{"compound": "Al-doped zinc-blende ZnO (8.33% of cation sites) with 4.17% compensating cation vacancies", "system": "fully relaxed, single Zn₄₂Al₄O₄₈ SQS", "method": "HSE06 on r2SCAN+rVV10 geometries", "remark": "this method missed its lab check", "theoretical VBM–CBM gap (counting any defect levels) [eV]": 2.30}
{"compound": "Ag guest atoms at the symmetric (11-22)[1-100] tilt boundary of hcp Ru", "system": "substitutional at Ru site, 4.23 solute atoms/nm²", "method": "PBEsol + Landauer transport", "remark": "the same calculation in r2SCAN missed its lab check on pure metals' clean boundaries; may not be converged", "segregation-induced change in GB specific resistance [fΩ m²]": 0.217, "RA product [fΩ m²]": 0.611, "mean electron reflection probability [%]": 50.5, "area-normalized Landauer conductance [×10¹⁵ S/m²]": 0.8271}
{"compound": "ZnO", "system": "substitutional Ga on the Zn site complexed with substitutional Cu on the Zn site, charge +1, spin 1/2, about C1 symmetry, nucleus: O with 1 Cu at 1.92 Å and 3 Zn at 1.96 to 2.00 Å, 1.92 Å from the atom with the most spin", "method": "PBEsol on HSE06 geometries", "¹⁷O isotropic hyperfine coupling constant [MHz]": -8.45, "A_dip(¹⁷O) (A∥ = A_iso + 2A_dip) [MHz]": -13.5, "¹⁷O C_Q [MHz]": -1.42, "∫(ρ↑ − ρ↓) dV over the atom's Voronoi cell [electrons]": 0.081}
{"compound": "NbN", "space_group": "P-6m2, No. 187", "system": "Ni diffusing by the vacancy mechanism, substitutional on the Nb site, paired with V_Nb", "method": "r2SCAN", "Q_B(Ni, TS) from Bader charge analysis [e]": 0.60, "Ni magnetic moment at the saddle point [μ_B]": 0.9, "defect relaxation volume in the saddle-point configuration [Å3]": -4.3, "minimum Ni-N distance at the transition state [Å]": 2.16, "minimum Ni-Nb distance at the transition state [Å]": 2.65}